At the HSE06@PBE level, a distorted antiperovskite AsCa₃N(001) slab (6.6 Å thick film) shows a calculated Eg of 1.13 eV. According to GGA-PBE, O₆SnSr₂Zr (P4/mmm, #123) has a calculated Eg of 2.77 eV. At the HSE06@PBE level, a 2H-AlN(10-10) slab (13.5 Å thick film) shows a calculated Eg of 3.97 eV. In the lab, bulk AlN (2H, P63mc) shows a band gap of 6.2 eV (300 K). According to PBE0@PBE, Sb₂Se₂Te (R-3m, #166) has a calculated Eg of 0.85 eV. According to GGA-PBEsol, a rock-salt BaTe(110) slab (19.7 Å thick film) has a calculated Eg of 1.18 eV. At the SCAN level, CdHgS₆Zr₂ (R32, #155) shows a calculated Eg of 1.14 eV. According to r²SCAN, ordered Al₀.₅Ga₀.₅As (P4/mmm, #123) has a calculated Eg of 0.00 eV. According to r²SCAN, an O₂Si(010) slab (Pna2₁, #33) (10.7 Å thick film) has a calculated Eg of 4.45 eV. Measurements on bulk O2Si (phase not stated) find a band gap of 9.0 eV (300 K).